Relaxed structures from a DFT study of the Ga vacancy at the Ga core of the 30° Shockley partial in GaP (F-43m)

They can include metastable forms and reference structures, such as a clean host or a free molecule. Learned potentials proposed many of the starting structures, and made any amorphous part.

The defect in the perfect supercell (Ga287P288, charge -1), relaxed in r2SCAN:
575
Lattice="20.0321 -18.8864 0 20.0321 18.8864 0 0 0 15.4207" pbc="T T T"
Ga 20.029 -18.883 0.001
P 20.032 -16.521 -0.001
P 15.579 -13.375 -0.001
P 11.126 -10.229 -0.001
P 35.618 -3.923 0.007
Ga 4.446 -3.147 -0.001
P 31.168 -0.793 0.005
P 37.84 -0.781 0.003
Ga 33.386 0 0.002
P 26.71 2.357 -0.001
P 33.387 2.364 0.003
Ga 28.937 3.142 0
Ga 35.611 3.149 0
P 28.934 5.506 0
Ga 24.48 6.295 -0.001
Ga 31.159 6.295 0
P 24.478 8.657 -0.001
Ga 26.704 9.443 0
P 20.02 11.808 -0.001
P 26.705 11.805 -0.001
Ga 15.529 12.6 0.008
Ga 22.246 12.592 0
P 22.253 14.953 0
Ga 17.799 15.742 0.006
Ga 18.917 -15.736 1.926
P 18.919 -13.374 1.925
P 25.597 -13.374 1.92
Ga 14.465 -12.589 1.926
Ga 21.145 -12.587 1.922
P 14.466 -10.227 1.925
P 21.147 -10.226 1.921
P 27.827 -10.223 1.913
Ga 10.012 -9.443 1.926
Ga 16.692 -9.441 1.923
Ga 23.376 -9.439 1.917
Ga 30.056 -9.428 1.903
P 10.012 -7.081 1.926
P 16.694 -7.079 1.923
P 23.387 -7.079 1.913
P 30.063 -7.071 1.901
Ga 12.239 -6.293 1.924
Ga 18.921 -6.293 1.921
Ga 25.626 -6.297 1.899
Ga 32.297 -6.287 1.887
P 5.561 -3.934 1.927
P 12.24 -3.932 1.923
P 18.921 -3.931 1.921
P 25.608 -3.936 1.917
P 32.272 -3.924 1.938
Ga 27.844 -3.162 1.907
Ga 7.786 -3.145 1.925
Ga 14.467 -3.144 1.922
Ga 21.149 -3.146 1.92
Ga 34.496 -3.149 1.93
P 1.112 -0.784 1.928
P 7.789 -0.785 1.924
P 14.467 -0.783 1.921
P 21.146 -0.785 1.922
P 27.828 -0.795 1.923
P 34.499 -0.783 1.932
Ga 3.336 0.003 1.926
Ga 10.014 0.006 1.922
Ga 16.693 0.006 1.921
Ga 23.375 -0.001 1.922
Ga 30.055 -0.007 1.927
Ga 36.722 0.001 1.929
P 3.338 2.364 1.924
P 10.015 2.366 1.92
P 16.691 2.367 1.92
P 23.371 2.361 1.925
P 30.048 2.358 1.93
P 36.725 2.364 1.929
Ga 25.598 3.145 1.926
Ga 32.273 3.147 1.929
Ga 5.564 3.153 1.922
Ga 12.24 3.16 1.918
Ga 18.917 3.154 1.923
P 12.238 5.519 1.913
P 18.914 5.514 1.922
P 25.594 5.508 1.927
P 32.272 5.51 1.928
Ga 7.792 6.305 1.916
Ga 14.456 6.327 1.908
Ga 21.14 6.299 1.925
Ga 27.82 6.294 1.927
P 14.445 8.694 1.891
P 21.137 8.66 1.925
P 27.819 8.656 1.927
Ga 23.363 9.444 1.927
Ga 16.676 9.458 1.921
P 16.684 11.815 1.929
P 23.364 11.806 1.928
Ga 18.907 12.595 1.929
Ga 25.59 12.591 1.927
P 18.919 14.956 1.932
Ga 21.141 15.74 1.93
Ga 24.484 -12.587 3.848
P 24.485 -10.227 3.846
Ga 20.033 -9.44 3.848
Ga 26.714 -9.44 3.841
P 20.037 -7.079 3.846
P 26.716 -7.08 3.84
Ga 22.268 -6.294 3.841
Ga 28.948 -6.297 3.827
P 15.58 -3.932 3.85
P 22.263 -3.933 3.847
Ga 24.494 -3.151 3.845
Ga 17.808 -3.144 3.849
P 11.127 -0.784 3.85
P 17.806 -0.783 3.849
Ga 13.353 0.006 3.848
Ga 20.034 0.003 3.85
Ga 26.717 -0.007 3.85
P 6.676 2.364 3.85
P 13.352 2.367 3.846
Ga 8.902 3.154 3.848
Ga 15.576 3.161 3.844
P 8.902 5.513 3.845
P 15.571 5.524 3.839
Ga 11.128 6.306 3.843
Ga 17.799 6.304 3.849
P 11.126 8.663 3.839
P 17.795 8.664 3.849
Ga 13.351 9.458 3.837
P 13.351 11.814 3.849
Ga 20.028 -18.886 3.855
P 20.03 -16.523 3.854
Ga 22.256 -15.736 3.852
P 15.579 -13.375 3.854
P 22.257 -13.375 3.85
Ga 17.805 -12.588 3.852
P 11.126 -10.229 3.854
P 17.806 -10.227 3.851
Ga 13.352 -9.442 3.853
P 13.353 -7.08 3.852
Ga 8.898 -6.294 3.854
Ga 15.58 -6.293 3.85
P 8.9 -3.933 3.853
P 28.94 -3.935 3.85
P 35.61 -3.931 3.862
Ga 4.447 -3.147 3.855
Ga 11.126 -3.145 3.851
Ga 31.167 -3.148 3.86
P 4.45 -0.785 3.854
P 24.487 -0.789 3.85
P 31.16 -0.785 3.862
P 37.836 -0.785 3.858
Ga 6.675 0.003 3.852
Ga 33.386 -0.001 3.858
P 20.03 2.364 3.851
P 26.71 2.357 3.854
P 33.385 2.362 3.858
Ga 22.258 3.149 3.852
Ga 28.936 3.144 3.857
Ga 35.61 3.149 3.856
P 22.254 5.511 3.853
P 28.933 5.507 3.856
Ga 24.481 6.295 3.855
Ga 31.159 6.295 3.856
P 24.478 8.657 3.855
Ga 20.022 9.448 3.853
Ga 26.704 9.442 3.855
P 20.025 11.808 3.858
P 26.704 11.804 3.856
Ga 15.574 12.594 3.859
Ga 22.25 12.592 3.857
P 22.255 14.953 3.857
Ga 17.801 15.739 3.859
Ga 18.916 -15.738 5.782
P 18.917 -13.376 5.78
P 25.595 -13.376 5.776
Ga 14.465 -12.59 5.782
Ga 21.143 -12.589 5.778
P 14.466 -10.228 5.78
P 21.144 -10.228 5.776
P 27.821 -10.228 5.771
Ga 10.012 -9.443 5.782
Ga 16.692 -9.441 5.778
Ga 23.372 -9.441 5.774
P 10.013 -7.082 5.781
P 16.695 -7.079 5.777
P 23.372 -7.081 5.772
P 30.045 -7.08 5.766
Ga 12.239 -6.294 5.779
Ga 18.923 -6.293 5.774
Ga 25.602 -6.297 5.769
Ga 32.271 -6.294 5.78
P 5.561 -3.934 5.783
P 12.24 -3.932 5.778
P 18.922 -3.931 5.776
P 25.6 -3.935 5.777
P 32.27 -3.933 5.794
Ga 27.83 -3.153 5.78
Ga 34.496 -3.151 5.791
Ga 7.786 -3.146 5.781
Ga 14.467 -3.144 5.777
Ga 21.151 -3.147 5.776
P 1.11 -0.786 5.783
P 7.788 -0.786 5.779
P 14.467 -0.784 5.776
P 21.147 -0.785 5.777
P 27.824 -0.79 5.782
P 34.497 -0.787 5.788
Ga 3.334 0.001 5.781
Ga 10.014 0.004 5.777
Ga 16.692 0.007 5.775
Ga 23.376 -0.002 5.779
Ga 30.051 -0.004 5.79
Ga 36.721 -0.002 5.786
P 3.336 2.362 5.779
P 10.014 2.363 5.776
P 16.689 2.368 5.773
P 23.371 2.36 5.78
P 30.047 2.359 5.787
P 36.723 2.361 5.784
Ga 25.599 3.144 5.782
Ga 32.273 3.146 5.786
Ga 5.562 3.151 5.777
Ga 12.24 3.154 5.774
Ga 18.916 3.153 5.777
P 12.238 5.512 5.772
P 18.913 5.514 5.778
P 25.595 5.506 5.782
P 32.272 5.509 5.784
Ga 7.79 6.3 5.774
Ga 14.463 6.304 5.773
Ga 21.139 6.299 5.78
Ga 27.821 6.292 5.785
P 14.46 8.662 5.769
P 21.136 8.66 5.782
P 27.819 8.655 5.783
Ga 10.017 9.447 5.768
Ga 16.684 9.449 5.78
Ga 23.363 9.444 5.783
P 16.685 11.808 5.791
P 23.362 11.805 5.787
Ga 18.909 12.592 5.787
Ga 25.589 12.591 5.784
P 18.914 14.954 5.788
Ga 21.138 15.739 5.785
P 20.028 -16.526 7.709
Ga 22.254 -15.738 7.707
P 15.578 -13.378 7.709
P 22.255 -13.377 7.705
Ga 17.803 -12.59 7.708
Ga 24.482 -12.589 7.704
P 11.126 -10.23 7.71
P 17.804 -10.228 7.706
P 24.482 -10.229 7.702
Ga 13.352 -9.442 7.708
Ga 20.031 -9.441 7.704
Ga 26.71 -9.443 7.701
P 13.354 -7.08 7.707
P 20.033 -7.08 7.703
P 26.707 -7.083 7.697
Ga 8.899 -6.295 7.709
Ga 15.581 -6.293 7.705
Ga 22.261 -6.295 7.702
Ga 28.937 -6.301 7.7
P 8.9 -3.934 7.708
P 15.58 -3.932 7.705
P 22.262 -3.933 7.705
P 28.936 -3.939 7.709
P 35.605 -3.935 7.721
Ga 24.493 -3.151 7.709
Ga 31.166 -3.159 7.732
Ga 4.444 -3.148 7.71
Ga 11.127 -3.146 7.706
Ga 17.808 -3.144 7.704
P 4.448 -0.787 7.709
P 11.127 -0.786 7.705
P 17.805 -0.782 7.703
P 24.487 -0.789 7.708
P 31.161 -0.794 7.719
P 37.833 -0.788 7.714
Ga 6.673 0.001 7.707
Ga 13.353 0.004 7.703
Ga 20.033 0.003 7.705
Ga 26.717 -0.007 7.714
Ga 33.385 -0.006 7.719
Ga 40.057 -0.001 7.711
P 6.674 2.361 7.705
P 13.353 2.362 7.702
P 20.03 2.364 7.706
P 26.71 2.356 7.712
P 33.384 2.359 7.713
Ga 22.257 3.148 7.707
Ga 28.938 3.138 7.718
Ga 35.609 3.146 7.712
Ga 8.9 3.151 7.704
Ga 15.578 3.154 7.703
P 8.9 5.51 7.702
P 15.575 5.513 7.702
P 22.254 5.51 7.708
P 28.934 5.503 7.714
Ga 11.127 6.3 7.7
Ga 17.799 6.303 7.708
Ga 24.48 6.295 7.71
Ga 31.159 6.294 7.712
P 11.123 8.657 7.697
P 17.795 8.663 7.712
P 24.478 8.656 7.71
Ga 13.349 9.448 7.701
Ga 20.02 9.447 7.711
Ga 26.704 9.442 7.71
P 13.343 11.804 7.711
P 20.014 11.807 7.721
P 26.705 11.804 7.71
Ga 15.565 12.588 7.723
Ga 22.242 12.591 7.716
P 22.251 14.952 7.713
Ga 17.795 15.735 7.716
Ga 18.914 -15.74 9.637
P 18.916 -13.378 9.635
P 25.593 -13.379 9.631
Ga 14.465 -12.592 9.637
Ga 21.142 -12.59 9.633
P 14.465 -10.229 9.636
P 21.143 -10.229 9.631
P 27.818 -10.231 9.627
Ga 10.012 -9.443 9.637
Ga 16.692 -9.441 9.634
Ga 23.37 -9.442 9.63
Ga 30.047 -9.44 9.63
P 10.013 -7.082 9.636
P 16.693 -7.08 9.633
P 23.373 -7.081 9.629
P 30.035 -7.084 9.622
Ga 12.24 -6.294 9.635
Ga 18.921 -6.293 9.632
Ga 25.605 -6.299 9.632
P 5.56 -3.935 9.637
P 12.24 -3.933 9.634
P 18.92 -3.931 9.632
P 25.606 -3.937 9.636
Ga 7.786 -3.147 9.635
Ga 14.467 -3.144 9.633
Ga 21.149 -3.147 9.633
P 1.107 -0.789 9.639
P 7.787 -0.787 9.634
P 14.466 -0.784 9.632
P 21.146 -0.785 9.633
P 27.828 -0.797 9.641
P 34.494 -0.794 9.646
Ga 3.332 -0.001 9.636
Ga 10.013 0.002 9.632
Ga 16.692 0.006 9.632
Ga 23.375 -0.002 9.636
Ga 36.717 -0.005 9.643
P 30.051 2.345 9.647
P 3.334 2.36 9.634
P 10.013 2.361 9.631
P 16.69 2.366 9.632
P 23.37 2.361 9.635
P 36.721 2.359 9.639
Ga 5.56 3.148 9.633
Ga 25.598 3.145 9.638
Ga 32.272 3.142 9.643
Ga 12.239 3.151 9.629
Ga 18.916 3.153 9.633
P 12.237 5.507 9.627
P 18.913 5.513 9.635
P 25.594 5.507 9.637
P 32.271 5.506 9.639
Ga 7.787 6.298 9.63
Ga 14.46 6.304 9.631
Ga 21.139 6.298 9.636
Ga 27.82 6.293 9.639
P 14.453 8.66 9.63
P 21.137 8.659 9.638
P 27.819 8.655 9.638
Ga 23.363 9.443 9.638
Ga 16.672 9.454 9.64
P 23.363 11.804 9.64
Ga 25.589 12.591 9.638
P 18.907 14.951 9.646
Ga 21.132 15.736 9.641
Ga 32.272 -6.32 9.672
P 32.268 -3.952 9.658
Ga 27.842 -3.163 9.652
Ga 34.487 -3.161 9.656
Ga 30.06 -0.027 9.66
P 16.65 11.812 9.669
Ga 18.884 12.59 9.652
P 20.028 -16.527 11.564
Ga 22.253 -15.739 11.562
P 15.578 -13.379 11.565
P 22.254 -13.378 11.56
Ga 17.803 -12.59 11.563
Ga 24.481 -12.591 11.559
P 11.126 -10.23 11.564
P 17.805 -10.228 11.562
P 24.48 -10.231 11.556
Ga 13.352 -9.442 11.563
Ga 20.032 -9.441 11.56
Ga 26.708 -9.442 11.558
P 13.353 -7.08 11.562
P 20.034 -7.08 11.559
P 26.716 -7.086 11.554
Ga 8.899 -6.295 11.564
Ga 15.58 -6.293 11.561
Ga 22.264 -6.295 11.559
Ga 28.969 -6.333 11.599
P 28.954 -3.96 11.571
P 8.9 -3.934 11.563
P 15.58 -3.932 11.56
P 22.262 -3.933 11.56
P 35.591 -3.936 11.589
Ga 24.494 -3.152 11.563
Ga 4.444 -3.148 11.565
Ga 11.126 -3.145 11.561
Ga 17.807 -3.144 11.56
P 4.447 -0.788 11.564
P 11.127 -0.785 11.56
P 17.805 -0.783 11.56
P 24.487 -0.789 11.563
P 31.171 -0.835 11.586
P 37.831 -0.791 11.57
Ga 6.673 0 11.562
Ga 13.353 0.005 11.56
Ga 20.033 0.003 11.561
Ga 26.717 -0.008 11.568
Ga 33.381 -0.014 11.579
Ga 40.055 -0.004 11.566
P 6.673 2.359 11.56
P 13.352 2.365 11.559
P 20.03 2.364 11.561
P 26.71 2.357 11.565
P 33.384 2.354 11.569
Ga 8.899 3.149 11.558
Ga 22.257 3.149 11.563
Ga 28.937 3.141 11.569
Ga 35.608 3.144 11.567
Ga 15.576 3.158 11.56
P 8.898 5.505 11.556
P 15.572 5.517 11.561
P 22.254 5.51 11.563
P 28.934 5.505 11.566
Ga 11.123 6.3 11.553
Ga 17.797 6.305 11.562
Ga 24.48 6.295 11.565
Ga 31.159 6.294 11.566
P 11.118 8.646 11.553
P 17.793 8.664 11.566
P 24.478 8.657 11.565
Ga 20.018 9.447 11.565
Ga 26.704 9.443 11.565
Ga 13.327 9.485 11.553
P 13.243 11.815 11.64
P 20.018 11.807 11.57
P 26.705 11.804 11.565
Ga 15.472 12.586 11.608
Ga 22.244 12.591 11.567
P 22.251 14.951 11.567
Ga 17.781 15.729 11.574
Ga 31.209 -3.233 11.653
P 30.212 -7.065 13.429
Ga 18.916 -15.737 13.492
P 18.918 -13.375 13.49
P 25.594 -13.378 13.486
Ga 14.465 -12.591 13.492
Ga 21.144 -12.588 13.488
P 14.466 -10.228 13.491
P 21.145 -10.227 13.487
P 27.823 -10.231 13.478
Ga 10.012 -9.443 13.492
Ga 16.692 -9.441 13.489
Ga 23.373 -9.441 13.485
Ga 30.042 -9.385 13.464
P 10.013 -7.081 13.491
P 16.693 -7.08 13.488
P 23.378 -7.08 13.486
Ga 12.239 -6.293 13.49
Ga 18.921 -6.293 13.487
Ga 25.614 -6.301 13.484
P 5.561 -3.934 13.492
P 12.24 -3.932 13.489
P 18.92 -3.932 13.487
P 25.608 -3.938 13.488
Ga 27.846 -3.164 13.49
Ga 34.443 -3.162 13.516
Ga 7.786 -3.146 13.491
Ga 14.466 -3.144 13.488
Ga 21.149 -3.147 13.487
P 1.109 -0.787 13.493
P 7.788 -0.786 13.489
P 14.466 -0.783 13.487
P 21.146 -0.785 13.488
P 27.829 -0.796 13.492
P 34.501 -0.788 13.502
Ga 3.333 0 13.491
Ga 10.014 0.004 13.488
Ga 16.692 0.006 13.487
Ga 23.375 -0.001 13.489
Ga 30.06 -0.015 13.497
Ga 36.719 -0.001 13.498
P 3.335 2.361 13.49
P 10.014 2.363 13.486
P 16.69 2.367 13.487
P 23.37 2.361 13.49
P 30.049 2.353 13.494
P 36.724 2.363 13.494
Ga 5.561 3.149 13.488
Ga 25.598 3.145 13.492
Ga 32.273 3.144 13.495
Ga 12.239 3.157 13.486
Ga 18.916 3.154 13.489
P 12.237 5.514 13.482
P 18.913 5.514 13.489
P 25.594 5.508 13.492
P 32.272 5.508 13.493
Ga 7.789 6.302 13.482
Ga 14.457 6.32 13.486
Ga 21.139 6.299 13.491
Ga 27.82 6.293 13.493
P 14.446 8.676 13.478
P 21.137 8.659 13.492
P 27.819 8.656 13.493
Ga 23.362 9.444 13.492
Ga 16.669 9.46 13.49
P 16.666 11.816 13.503
P 23.363 11.805 13.493
Ga 18.891 12.592 13.495
Ga 25.589 12.591 13.492
P 18.911 14.954 13.498
Ga 21.134 15.737 13.494
P 32.312 -4.094 13.551
Ga 29.032 -6.313 15.327
P 13.305 11.904 15.338
Ga 22.256 -15.735 15.417
P 22.259 -13.374 15.416
Ga 17.805 -12.588 15.418
Ga 24.486 -12.585 15.413
P 17.806 -10.227 15.417
P 24.489 -10.225 15.411
Ga 13.352 -9.442 15.418
Ga 20.033 -9.44 15.415
Ga 26.72 -9.433 15.401
P 13.353 -7.08 15.417
P 20.035 -7.079 15.414
P 26.758 -7.076 15.394
Ga 8.899 -6.294 15.419
Ga 15.58 -6.293 15.416
Ga 22.265 -6.295 15.412
P 8.9 -3.933 15.418
P 15.58 -3.932 15.415
P 22.262 -3.933 15.414
P 28.966 -3.944 15.41
Ga 24.494 -3.151 15.412
Ga 31.208 -3.169 15.383
Ga 11.126 -3.145 15.417
Ga 17.807 -3.144 15.415
P 4.449 -0.785 15.419
P 11.127 -0.784 15.416
P 17.806 -0.783 15.415
P 24.488 -0.788 15.416
Ga 6.675 0.003 15.417
Ga 13.353 0.006 15.415
Ga 20.033 0.003 15.415
Ga 26.718 -0.007 15.416
P 6.677 2.364 15.415
P 13.352 2.366 15.413
P 20.03 2.364 15.416
Ga 22.257 3.149 15.418
Ga 8.902 3.157 15.413
Ga 15.576 3.16 15.414
P 8.904 5.515 15.41
P 15.573 5.519 15.41
P 22.254 5.511 15.418
Ga 11.128 6.321 15.406
Ga 17.798 6.306 15.416
P 11.123 8.676 15.391
P 17.794 8.665 15.415
Ga 20.018 9.448 15.419
Ga 13.323 9.546 15.373
